the gas-phase ion-pair formation e⁻ + RuF(CO)2 → RuF(CO)⁻ + CO⁺ + e⁻ | ωB97M-V//ωB97X-D3(BJ) (remark: not checked against measurements) | thermochemical threshold E_th(0 K): 14.10 eV
acac adsorbed on Mo(111), acac: acetylacetonate | r²SCAN+rVV10//rev-vdW-DF2 (remark: the same calculation in rev-vdW-DF2 missed its lab check) | formation energy relative to CH4(g), H2O(g) and H2(g): 2.63 eV